DFT results

Within r²SCAN shifted to the HSE06 gap, LiCuF₃ in Cc is found to have an absorption threshold for vertical transitions at α = 1 μm⁻¹ of 4.72 eV, a theoretical onset energy in excess of the band gap E_g of 0.03 eV, an absorption threshold for vertical transitions at α = 10 μm⁻¹ of 4.72 eV, a direct absorption coefficient at 589 nm of 0.00 per μm and an ideal solar cell efficiency for a 0.5 μm thick absorber with direct absorption only of 0.0 %.
Within r²SCAN, V₂Mo₂Al₃ in R-3m is found to have an avg. Bader vol. (V) of 11.8 Å^3, an avg. Bader vol. (Mo) of 21.4 Å^3 and an avg. Bader vol. (Al) of 11.6 Å^3.
MgPd₂ in Pnma was studied in r²SCAN, where its imaginary dielectric function ε_2 (interband only) at 3 eV equals 9.1 and its imaginary dielectric function ε_2 (interband only) at 5 eV equals 5.0.
Within r²SCAN, CrIr in Cmmm is found to have a reflection dip wavelength λ_dip of 600 nm and a reflectivity at the dip of 56 %.
Within HSE, BaTeSe₂ in P2/m is found to have a theoretical bandgap of 0.78 eV.
MnTa2Se5 in Cmcm was studied in r²SCAN+rVV10, where its E_f equals -0.82 eV per atom.
scheelite-type sodium gadolinium tungstate in I-4 was studied in r²SCAN, where its absolute value of eQV_zz/h at the gadolinium nucleus equals 241 MHz and its highest NQR transition frequency for Gd equals 120 MHz.
Within r²SCAN, Co₃Pd₅ in P4/mmm is found to have an avg. Bader vol. (Co) of 10.8 Å^3 and an avg. Bader vol. (Pd) of 15.3 Å^3.
Within HSE, KGaGe in P-6m2 is found to have a theoretical direct band gap of 0.96 eV and a theoretical E_g (with SOC) of 0.39 eV.
Sc₂CrGa₃ in P6₃/mmc was studied in r²SCAN, where its absolute value of eQV_zz/h at the chromium nucleus equals 4.16 MHz, its highest NQR transition frequency for Cr equals 2.08 MHz, its electric field gradient V_zz at Ga equals -7.97 ×10²¹ V/m², its Ga-site field-gradient asymmetry parameter equals 0.04, its absolute value of eQV_zz/h at the gallium nucleus equals 32.9 MHz and its highest NQR transition frequency for Ga equals 16.5 MHz.
Within r²SCAN, Sr₂IrN₂ in I4/mmm is found to have an average partial charge on strontium by Bader partitioning of 1.47 e, an average partial charge on iridium by Bader partitioning of 0.01 e and an average partial charge on nitrogen by Bader partitioning of -1.47 e.
Sc4C2Bi in R-3m was studied in r²SCAN, where its volume equals 18.5 A^3/atom.
Ba₂InPbP in P2₁/m was studied in r²SCAN+rVV10, where its reflection dip wavelength λ_dip equals 410 nm and its reflectivity at the dip equals 34 %.
Within r²SCAN, Ni₂AuZn₃ in P4/mmm is found to have a hyperbolic window width of 0.00 eV and an average imaginary part of the interband relative permittivity (800–2500 nm) of 28.
ScAgGa₂ in Cmcm was studied in r²SCAN, where its Re ε_r at 633 nm wavelength equals 2.0 and its imaginary part of the dielectric function at 633 nm equals 23.
Within r²SCAN+U, TiTaO₄ in Pc is found to have an on-site magnetic moment m_Ti of 0.69 Bohr magnetons.